Simulation summary

With r2SCAN meta-GGA, we obtain for a Zn atom (neighbours O at 1.93, 1.96, 1.97 and 2.09 Å; nearest metal In at 3.00 Å; 2.29 Å from the defect) at interstitial H (charge +1; as a hydroxyl; nearest metals Zn at 2.3 Å, Ga at 2.4 Å, Zn at 2.8 Å, Zn at 2.9 Å and Zn at 3.1 Å) in InGaZnO4 in a low-density amorphous state at 5.53 g/cm³ (remark: such values missed their lab check; a learned potential made the glass) a ⁶⁷Zn C_Q of 25.2 MHz and a ηQ of 0.74.